DFT results

BeCoLa (space group P4/nmm, no. 129) by DFT-r2SCAN -> bulk elastic modulus 44 GPa
MoCoB (space group Pnma), interstitial H by DFT-r2SCAN -> binding energy of an extra hydrogen atom to the host lattice -0.78 eV, volume change on inserting one H atom 2.2 Å3, M_tot(host cell + one H atom) − M_tot(host cell) 0.00 μ_B
cubic double perovskite TaAlSr2O6 by DFT-PBEsol -> total magnetic moment per atom 0.00 Bohr magnetons per atom
Nb2TaN3 (space group P-62m, no. 189), dilute Cu impurity by DFT-r2SCAN -> enthalpy of dissolution per Cu atom 2.55 eV, heat of solution of copper at its solubility limit 2.55 eV, change in crystal volume on incorporating a single copper impurity -2.1 Å3, heat of solution at saturation minus that from the element 0.00 eV